Calculated properties

Formula, Symmetry, Case, Theory, Remark, Result
InAl₃P₃Sb, R3m, "(11-20) face, thickness t = 8.1 Å", LDA, -, EA 4.4 eV
SrGaAlSe₄, P4/nbm, "(101) face, thickness t = 4.8 Å", PBEsol+D3, -, EA 3.0 eV
SrBi₂O₄, C2/m, "Lu_Sr defect, substituted fraction x = 1/4", rVV10, -, calculated maximum gap around the Fermi energy 2.033 eV; calculated HOMO-LUMO gap 0.000 eV
trirutile ZnTa₂O₆, -, "Ca_Ta defect, substituted fraction x = 1/8", PBEsol+SOC, "doubtful: the moment doesn't fit the electron count, so bands are partly filled on this k-mesh", total spin moment m_s of the cell 1.666 μ_B; maximum local spin moment 0.380 μ_B; magnitude of the largest atomic orbital magnetic moment 0.003 μ_B